First-principles data

Ga₂AlPAs₂ [Imm2], -2% equibiaxial strain in (010) by HSE06@PBE → computed lowest direct band-gap energy E_dir 1.950 eV
francium lithium mercury sulfide (FrLiHgS₂) [I-4m2] by HSE06 → computed lowest direct band-gap energy E_dir 2.077 eV, median of the energy distribution of optical transitions 6.962 eV
Li₂SiTe₃ [Imm2] by HSE06 → computed lowest direct band-gap energy E_dir 0.924 eV
cesium uranium oxide (Cs₂UO₄) [Cmmm] by DD-r²SCANH → computed lowest direct band-gap energy E_dir 6.016 eV